Simulation summary

Calculations on tetrakis(dimethylamido)titanium adsorbed on clean Cu(111) surface (slab cell with a surface area of 0.88 nm²) with r²SCAN+rVV10 (remark: crowded by its periodic images) yield a minimum interatomic distance between N of the adsorbed molecule and Cu of the substrate surface of 2.14 Å, a minimum interatomic distance between Ti of the adsorbed molecule and Cu of the substrate surface of 2.98 Å, an adsorption-induced elongation of the molecule's longest-stretched Ti-N bond of 5 % and a net charge of the adsorbed molecule by Bader charge analysis of 0.00 e.